DFT results

HSE06+BSE predicts that CsTaF6 (R-3m) has a ground-state direct-exciton binding energy of 4.280 eV, a lowest optically allowed excitonic transition energy of 4.813 eV, an onset of the high-absorption region (α ≥ 10/μm) of 6.445 eV, a reflectivity at 589 nm of 4.221 % and a refractive index at a wavelength of 589 nm of 1.517.

HSE06 gives La2S2HF (P-6m2) a ρ of 5.336 g/cm^3, a mean nearest-neighbour distance of 2.593 angstrom, a lattice parameter a of 4.114 angstrom, a lattice parameter c of 7.685 angstrom and a mean S-site bond distance (CN = 12) of 3.055 angstrom.

r2SCAN+rVV10 predicts that Ni3P2 (P-4m2) (ε_[100] = +3%, uniaxial) has a density of states within about 0.2 eV of the Fermi energy of 0.717 states/eV per atom, a total energy per atom referenced to zero strain of 3.055 meV/atom and a σ (uniaxial, tension positive) of 2.425 GPa.

GAM predicts that Mg3Cd3S4Se2 (P3m1) (+3% biaxial strain in (0001), no Poisson relaxation) has an effective mass of electrons of 0.19 m_e.